{"compound": "rhombohedral ScTiCN", "space_group": "R3m, #160", "method": "r2SCAN", "r2SCAN resistivity of a square wire of width 8 nm at 300 K [uOhm cm]": 94.5}
{"compound": "tetragonal Li2PtAu", "space_group": "P4/mmm, #123", "method": "r2SCAN", "r2SCAN resistivity of a square wire of width 8 nm at 300 K [uOhm cm]": 12.0}